Calculated properties

Crystal & Symmetry & Theory & Result & measured \\
\hline
CF4 & I-43m & rev-vdW-DF2 & mass per unit volume 1.96 g/cc; ΔE vs. competing phases 7 meV atom⁻¹ & - \\
BaCuO2 & Cmcm & r2SCAN+U & mass per unit volume 5.96 g/cc; ΔE vs. competing phases 11 meV atom⁻¹ & - \\
Ba6SrYb2Al6O18 & Pnnm & r2SCAN & mass per unit volume 5.38 g/cc; ΔE vs. competing phases 28 meV atom⁻¹; E_coh per atom 5.93 eV atom⁻¹ & - \\
brownmillerite-type Fe2O5Sr2 & Ima2 & r2SCAN & mass per unit volume 5.03 g/cc; ΔE vs. competing phases -6 meV atom⁻¹; E_coh per atom 5.39 eV atom⁻¹ & - \\
Ru2SiZr & Fm-3m & r2SCAN & mass per unit volume 9.06 g/cc; ΔE vs. competing phases -1 meV atom⁻¹; E_coh per atom 6.53 eV atom⁻¹ & - \\
Cu3Ga2Zn & R3m & r2SCAN & mass per unit volume 7.83 g/cc; ΔE vs. competing phases 59 meV atom⁻¹; E_coh per atom 3.20 eV atom⁻¹; N(E_F) 0.26 per eV per atom & - \\
Ni5Sb5YZr3 & P1 & r2SCAN & mass per unit volume 7.38 g/cc; ΔE vs. competing phases 10 meV atom⁻¹; E_coh per atom 4.86 eV atom⁻¹ & - \\
Ag2CoFeO4 & R-3m & r2SCAN+U & mass per unit volume 7.03 g/cc; ΔE vs. competing phases 20 meV atom⁻¹ & - \\
MoO3 & Ama2 & r2SCAN+rVV10 & mass per unit volume 4.83 g/cc; ΔE vs. competing phases 30 meV atom⁻¹; E_coh per atom 5.70 eV atom⁻¹ & MoO3 (Pnma): density = 4.7 g/cm³ (298 K); MoO3 (rhombic, Pnma): cohesive energy = 5.5367 eV per atom (0 K) \\
AuGe2 & Pbca & optB86b-vdW & mass per unit volume 9.58 g/cc; ΔE vs. competing phases 36 meV atom⁻¹; N(E_F) 0.37 per eV per atom & - \\
pyrite FeS2 & Pa-3 & r2SCAN & mass per unit volume 5.05 g/cc; ΔE vs. competing phases 11 meV atom⁻¹; E_coh per atom 4.03 eV atom⁻¹ & density = 5.02 g/cm³ (cubic, 298 K), cohesive energy = 3.92 eV per atom (pyrite) \\
InN & Pbca & r2SCAN & mass per unit volume 6.55 g/cc; ΔE vs. competing phases 54 meV atom⁻¹; E_coh per atom 3.63 eV atom⁻¹ & InN (P63mc): cohesive energy = 175.2 kcal/mol; InN (hexagonal, P63mc): density = 6.88 g/cm³ (298 K) \\
BiMg3Sb5 & I2_12_12_1 & r2SCAN+rVV10 & mass per unit volume 5.30 g/cc; ΔE vs. competing phases 62 meV atom⁻¹; E_coh per atom 2.66 eV atom⁻¹ & - \\
OSiTm & P6_3mc & r2SCAN & mass per unit volume 7.18 g/cc; ΔE vs. competing phases 35 meV atom⁻¹ & - \\
GaRbSi7Te12 & P1 & PBEsol & mass per unit volume 3.37 g/cc; ΔE vs. competing phases 39 meV atom⁻¹ & - \\
KBiP2Se6 & P21 & r2SCAN & mass per unit volume 4.58 g/cc; ΔE vs. competing phases -24 meV atom⁻¹; E_coh per atom 3.00 eV atom⁻¹ & - \\
Cu3GeS4 & I-42m & r2SCAN+rVV10 & mass per unit volume 4.58 g/cc; ΔE vs. competing phases -14 meV atom⁻¹; E_coh per atom 4.02 eV atom⁻¹; N(E_F) 0.58 per eV per atom & - \\
B2GeO6V & R-3 & r2SCAN+U & mass per unit volume 4.46 g/cc; ΔE vs. competing phases 38 meV atom⁻¹ & - \\
BiGeLiS4 & P4/nnc & r2SCAN+rVV10 & mass per unit volume 4.39 g/cc; ΔE vs. competing phases 54 meV atom⁻¹; E_coh per atom 3.57 eV atom⁻¹ & - \\
Ge3Si4Sr & R-3m & r2SCAN & mass per unit volume 3.86 g/cc; ΔE vs. competing phases 39 meV atom⁻¹; E_coh per atom 4.19 eV atom⁻¹; N(E_F) 0.04 per eV per atom & - \\
BaFSbSe2 & Pmn2_1 & r2SCAN+rVV10 & mass per unit volume 5.39 g/cc; ΔE vs. competing phases 25 meV atom⁻¹; E_coh per atom 4.18 eV atom⁻¹ & - \\
CuLiMn7Te12 & P-3m1 & r2SCAN & mass per unit volume 5.79 g/cc; ΔE vs. competing phases 33 meV atom⁻¹; E_coh per atom 3.10 eV atom⁻¹; N(E_F) 0.36 per eV per atom & - \\
Cu6LiPt & Fm-3m & r2SCAN & mass per unit volume 9.97 g/cc; ΔE vs. competing phases 36 meV atom⁻¹; E_coh per atom 3.95 eV atom⁻¹; N(E_F) 0.27 per eV per atom & - \\
Hf3B2C2 & R-3m & r2SCAN & mass per unit volume 12.09 g/cc; ΔE vs. competing phases 36 meV atom⁻¹; E_coh per atom 7.71 eV atom⁻¹; N(E_F) 0.15 per eV per atom & - \\